At the SevenNet-0 (machine-learned potential) level, a m-HfO2(010) slab (5.2 Å thick film) shows a surface energy σ of 2.29 J/m^2.
At the WC level, a rocksalt NSc(001) slab (13.5 Å thick film) shows a surface energy σ of 1.35 J/m^2.
At the DFT (PBEsol) level, a HfN(10-10) slab (space group P6_3/mmc) (10.9 Å thick film) shows a surface energy σ of 2.57 J/m^2.
According to DFT (PBEsol), the (11-20) surface of AgBiS2 (space group R-3m) (4.0 Å film) has a surface energy σ of 0.33 J/m^2.
At the DFT (PBEsol) level, a Cd2HgSTe2(010) slab (space group Imm2) (8.9 Å thick film) shows a surface energy σ of 0.25 J/m^2.
According to DFT-LDA, the (11-20) surface of PtNiTe2 (space group R3m) (7.8 Å film) has a surface energy σ of 1.02 J/m^2.
At the r2SCAN meta-GGA level, the (10-10) surface of Al2GaB3N3P3 (space group P31m) (9.6 Å film) (remark: doubtful: it includes the strain energy of another functional's geometry) shows a surface energy σ of 1.40 J/m^2.
According to DFT (PBE), the (100) surface of Si3CGe2 (space group Imm2) (3.6 Å film) (remark: doubtful: it includes the strain energy of another functional's geometry) has a surface energy σ of 0.82 J/m^2.
At the DFT (PBE) level, the (100) surface of YTaO4 (space group I-4m2) (6.0 Å film) shows a surface energy σ of 0.83 J/m^2.
According to CHGNet 0.3.0 (machine-learned potential), an As2W(100) slab (space group C2/m) (12.0 Å thick film) has a surface energy σ of 0.65 J/m^2.
At the DFT (PBEsol) level, a HfN3NbTi(010) slab (space group Imm2) (8.7 Å thick film) shows a surface energy σ of 1.60 J/m^2.
According to PET-OMat-S (machine-learned potential), the (001) surface of IrPd2NiGe2 (space group P-4m2) (19.1 Å film) has a surface energy σ of 1.08 J/m^2.